First-principles data

When a shorted capacitor of wurtzite Al0.67Sc0.33N (0001) between Mo(110) electrodes (8 cation planes thick, ordered alloy with zigzag chains of the rarer cation, bcc Mo strained to fit the film, abrupt single-domain model, with Al in place of the metal of the electrode's first plane at its top interface, polarized toward the top interface) is calculated with TASK on r2SCAN+rVV10 geometries (remark: the same calculation in HSE06 missed its lab check; an electrode reconstructed), the electron Schottky barrier height with polarization pointing away from the interface is 1.38 eV, the n-type SBH (polarization into the interface) is 1.77 eV, the φ_Bp at the interface where P points from the electrode into the film is 2.61 eV and the p-type Schottky barrier with polarisation pointing towards the interface is 2.22 eV.